Q: What does GGA-PBEsol give for full-Heusler BiAuSr₂?
A: The V/N is 30.2 Å^3/atom.

Q: What does r²SCAN give for CdMgLi₂As₂ (space group P4̄m2)?
A: The V/N is 20.1 Å^3/atom.